Simulation summary

Crystal & Case & Functional & Remark & Result \\
\hline
amorphous In-Ga-O with In:Ga = 2:1 & O atom (bonded to 3 In and 1 Ga; 3.39 Å from the defect) at an O vacancy (charge +2; the missing O was bonded to 4 In; nearest metals In at 2.1 Å, In at 2.2 Å, In at 2.4 Å, In at 2.7 Å and In at 3.2 Å) & LAK on r²SCAN geometries & such values missed their lab check; a learned potential made the glass & ¹⁷O NMR quadrupolar coupling parameter C_Q 1.00 MHz \\
amorphous Ga-Zn-O with Ga:Zn = 5:1 & O atom (bonded to 3 Ga; 2.76 Å from the defect) at an O vacancy (charge 0; the missing O was bonded to 3 Ga; nearest metals Ga at 1.6 Å, Ga at 1.7 Å, Ga at 2.1 Å, Zn at 2.8 Å and Ga at 3.0 Å) & r2SCAN & such values missed their lab check; a learned potential made the glass & ¹⁷O NMR quadrupolar coupling parameter C_Q 4.02 MHz; asymmetry parameter η of the electric field gradient tensor 0.67 \\
amorphous multicomponent oxide with In, Ga and Zn cations in a mole ratio of 5:1:6 & O atom (bonded to 1 In and 3 Zn; 3.95 Å from the defect) at an O vacancy with one H 2.1 Å away (charge -1; as H on metal; the missing O was bonded to 2 In and 2 Zn; the metals nearest to the vacant site are In at 1.4 Å, Zn at 2.2 Å, Zn at 2.6 Å, Zn at 2.7 Å and In at 2.7 Å) & r2SCAN & such values missed their lab check; a learned potential made the glass; the structure isn't a minimum in HSE06; it may ionize in a larger cell; metals trap two of the electrons, and in HSE06 such forms are almost never as stable as charge +1 & ¹⁷O NMR quadrupolar coupling parameter C_Q 2.57 MHz; asymmetry parameter η of the electric field gradient tensor 0.50 \\
non-crystalline In2O3 & O atom (bonded to 3 In; 2.69 Å from the defect) at an O vacancy holding one H (charge +1; as H on metal; the missing O was bonded to 4 In; nearest metals In at 2.3 Å, In at 2.4 Å, In at 2.5 Å, In at 2.5 Å and In at 3.0 Å) & HSE06 on r²SCAN geometries & such values missed their lab check; a learned potential made the glass & ¹⁷O NMR quadrupolar coupling parameter C_Q 5.28 MHz \\
amorphous In-Ga-O with In:Ga = 1:5 & O atom (bonded to 1 In and 2 Ga; 3.25 Å from the defect) at an O vacancy (charge 0; the missing O was bonded to 3 Ga; nearest metals Ga at 1.5 Å, Ga at 1.8 Å, Ga at 2.4 Å, Ga at 2.9 Å and In at 3.6 Å) & r2SCAN & such values missed their lab check; a learned potential made the glass & ¹⁷O NMR quadrupolar coupling parameter C_Q 5.48 MHz; asymmetry parameter η of the electric field gradient tensor 0.56 \\
amorphous multicomponent oxide with In, Ga and Zn cations in a mole ratio of 2:3:1 & O atom (bonded to 1 In and 2 Ga; 2.55 Å from the defect) at interstitial H (charge -1; as a hydroxyl; nearest metals Ga at 2.1 Å, Ga at 2.3 Å, In at 2.4 Å, Zn at 2.7 Å and Zn at 3.2 Å) & HSE06 on r²SCAN geometries & such values missed their lab check; a learned potential made the glass; the structure isn't a minimum in HSE06; metals trap two of the electrons, and in HSE06 such forms are almost never as stable as charge +1 & ¹⁷O NMR quadrupolar coupling parameter C_Q 6.35 MHz \\
amorphous In-Ga-Zn oxide (In:Ga:Zn = 3:2:1) & O atom (bonded to 4 In at 2.13 to 2.35 Å), defect-free, quenched sample 4 & r²SCAN with semicore states & such values missed their lab check; a learned potential made the glass & ¹⁷O NMR quadrupolar coupling parameter C_Q -1.67 MHz \\
amorphous Ga-Zn-O with Ga:Zn = 1:2 & O atom (bonded to 3 Ga; 2.68 Å from the defect) at an O vacancy holding two H (charge 0; as two H on metals; the missing O was bonded to 1 Ga and 3 Zn; nearest metals Zn at 2.0 Å, Ga at 2.2 Å, Zn at 2.3 Å, Zn at 2.3 Å and Ga at 3.3 Å) & LAK on r²SCAN geometries & such values missed their lab check; a learned potential made the glass & ¹⁷O NMR quadrupolar coupling parameter C_Q 5.29 MHz \\
amorphous multicomponent oxide with In, Ga and Zn cations in a mole ratio of 1:4:1 & O atom (bonded to 3 Ga; 3.31 Å from the defect) at an O vacancy (charge +2; the missing O was bonded to 2 Ga and 1 Zn; nearest metals Ga at 1.9 Å, Zn at 2.1 Å, Ga at 2.6 Å, Ga at 3.4 Å and Ga at 3.4 Å) & r2SCAN & such values missed their lab check; a learned potential made the glass; includes a lasting rearrangement of the glass & ¹⁷O NMR quadrupolar coupling parameter C_Q 4.58 MHz; asymmetry parameter η of the electric field gradient tensor 0.60 \\
amorphous multicomponent oxide with In, Ga and Zn cations in a mole ratio of 3:1:1 & O atom (bonded to 2 In, 1 Ga and 1 Zn; 3.94 Å from the defect) at interstitial H (charge -1; as a hydroxyl; nearest metals Ga at 2.4 Å, Zn at 2.5 Å, In at 2.6 Å, In at 2.8 Å and In at 2.9 Å) & r2SCAN & such values missed their lab check; a learned potential made the glass; it may ionize in a larger cell; metals trap two of the electrons, and in HSE06 such forms are almost never as stable as charge +1; includes a lasting rearrangement of the glass; the sign means little, as η is near 1 & ¹⁷O NMR quadrupolar coupling parameter C_Q 2.31 MHz; asymmetry parameter η of the electric field gradient tensor 0.97 \\
amorphous multicomponent oxide with In, Ga and Zn cations in a mole ratio of 1:2:1 & O atom (bonded to 1 In, 1 Ga and 1 Zn; 3.10 Å from the defect) at an O vacancy holding two H (charge 0; as two H on metals; the missing O was bonded to 2 Ga and 1 Zn; nearest metals Ga at 1.7 Å, Zn at 2.6 Å, Ga at 2.6 Å, Ga at 3.1 Å and Ga at 3.1 Å) & LAK on r²SCAN geometries & such values missed their lab check; a learned potential made the glass; includes a lasting rearrangement of the glass & ¹⁷O NMR quadrupolar coupling parameter C_Q 5.23 MHz \\
amorphous In-Ga-O with In:Ga = 1:2 & O atom (bonded to 3 Ga; 2.99 Å from the defect) at interstitial H (charge +1; as a hydroxyl; nearest metals Ga at 2.3 Å, In at 2.7 Å, Ga at 3.1 Å, In at 3.3 Å and Ga at 3.3 Å) & LAK on r²SCAN geometries & such values missed their lab check; a learned potential made the glass & ¹⁷O NMR quadrupolar coupling parameter C_Q 5.21 MHz \\
amorphous multicomponent oxide with In, Ga and Zn cations in a mole ratio of 1:1:2 & O atom (bonded to 1 Ga and 3 Zn at 1.86 to 2.00 Å), undefected host, quenched structure no. 7 & LAK on r²SCAN geometries & such values missed their lab check; a learned potential made the glass & ¹⁷O NMR quadrupolar coupling parameter C_Q 1.57 MHz \\
amorphous multicomponent oxide with In, Ga and Zn cations in a mole ratio of 1:3:6 & O atom (bonded to 1 In, 1 Ga and 1 Zn; 3.90 Å from the defect) at interstitial H (charge -1; as a hydroxyl; nearest metals Ga at 2.3 Å, Zn at 2.3 Å, Zn at 2.6 Å, Zn at 2.7 Å and Zn at 2.8 Å) & HSE06 on r²SCAN geometries & such values missed their lab check; a learned potential made the glass; metals trap two of the electrons, and in HSE06 such forms are almost never as stable as charge +1 & ¹⁷O NMR quadrupolar coupling parameter C_Q 6.05 MHz \\
amorphous In-Ga-Zn oxide (In:Ga:Zn = 2:1:3) & O atom (bonded to 2 Ga and 1 Zn; 3.74 Å from the defect) at an O vacancy holding one H (charge -1; as H on metal; the missing O was bonded to 1 In and 3 Zn; nearest metals In at 1.6 Å, Zn at 2.0 Å, Zn at 2.0 Å, Zn at 2.2 Å and Zn at 3.1 Å) & HSE06 on r²SCAN geometries & such values missed their lab check; a learned potential made the glass; it may ionize in a larger cell; metals trap two of the electrons, and in HSE06 such forms are almost never as stable as charge +1 & ¹⁷O NMR quadrupolar coupling parameter C_Q 5.52 MHz \\
amorphous Ga-Zn-O with Ga:Zn = 2:1 & O atom (bonded to 3 Ga; 2.57 Å from the defect) at interstitial H (charge -1; as H on metal; nearest metals Ga at 1.6 Å, Ga at 2.0 Å, Ga at 2.5 Å, Ga at 3.1 Å and Zn at 3.4 Å) & r2SCAN & such values missed their lab check; a learned potential made the glass; usually not the lowest form at this charge & ¹⁷O NMR quadrupolar coupling parameter C_Q 5.83 MHz; asymmetry parameter η of the electric field gradient tensor 0.13 \\
amorphous In-Zn-O with In:Zn = 1:3 & O atom (bonded to 1 In and 3 Zn; 3.17 Å from the defect) at an O vacancy (charge +2; the missing O was bonded to 2 In and 2 Zn; nearest metals In at 2.4 Å, In at 2.5 Å, Zn at 2.5 Å, Zn at 2.9 Å and Zn at 2.9 Å) & HSE06 on r²SCAN geometries & such values missed their lab check; a learned potential made the glass & ¹⁷O NMR quadrupolar coupling parameter C_Q 2.82 MHz \\
amorphous In-Ga-O with In:Ga = 3:1 & O atom (bonded to 2 In and 1 Ga at 1.81 to 2.13 Å), undefected host, quenched structure no. 7 & r²SCAN with semicore states & such values missed their lab check; a learned potential made the glass & ¹⁷O NMR quadrupolar coupling parameter C_Q 4.96 MHz \\
a-InGaZnO4 cooled at a rate of 3 × 10¹² K/s & O atom (neighbours Ga at 1.90 Å (which has 4 O), Ga at 1.91 Å (4 O), In at 2.31 Å (7 O), In at 2.63 Å (5 O); 2.82 Å from the defect) at an O vacancy holding two H (charge 0; as two H on metals; the missing O was bonded to 2 In and 2 Zn; nearest metals In at 2.0 Å, Zn at 2.0 Å, Zn at 2.2 Å, In at 2.7 Å and Ga at 3.3 Å) & HSE06 on r²SCAN geometries & such values missed their lab check; a learned potential made the glass; the sign means little, as η is near 1 & ¹⁷O NMR quadrupolar coupling parameter C_Q 3.56 MHz; asymmetry parameter η of the electric field gradient tensor 0.95 \\
amorphous In-Ga-Zn oxide (In:Ga:Zn = 2:1:2) & O atom (bonded to 1 In, 1 Ga and 2 Zn; 3.60 Å from the defect) at an O vacancy holding one H (charge -1; as H on metal; the missing O was bonded to 2 In and 1 Ga; nearest metals Ga at 1.6 Å, In at 1.6 Å, In at 2.8 Å, Ga at 3.2 Å and Zn at 3.5 Å) & HSE06 on r²SCAN geometries & such values missed their lab check; a learned potential made the glass; it may ionize in a larger cell; metals trap two of the electrons, and in HSE06 such forms are almost never as stable as charge +1; the sign means little, as η is near 1 & ¹⁷O NMR quadrupolar coupling parameter C_Q 1.88 MHz \\
amorphous In-Zn-O with In:Zn = 1:1 & O atom (bonded to 1 In and 2 Zn; to 2 In and 2 Zn without the defect; 3.12 Å from the defect) at an O vacancy (charge +2; the missing O was bonded to 1 In and 2 Zn; nearest metals Zn at 2.1 Å, Zn at 2.1 Å, In at 2.5 Å, In at 3.4 Å and Zn at 3.5 Å) & HSE06 on r²SCAN geometries & such values missed their lab check; a learned potential made the glass & ¹⁷O NMR quadrupolar coupling parameter C_Q 4.83 MHz \\
amorphous In-Ga-O with In:Ga = 1:1 & O atom (bonded to 2 In and 1 Ga; to 3 In and 1 Ga without the defect; 2.91 Å from the defect) at an O vacancy holding one H (charge -1; as H on metal; the missing O was bonded to 2 In and 1 Ga; nearest metals Ga at 1.9 Å, In at 2.3 Å, In at 2.5 Å, In at 3.6 Å and Ga at 3.7 Å) & LAK on r²SCAN geometries & such values missed their lab check; a learned potential made the glass; it may ionize in a larger cell; metals trap two of the electrons, and in HSE06 such forms are almost never as stable as charge +1 & ¹⁷O NMR quadrupolar coupling parameter C_Q 3.38 MHz \\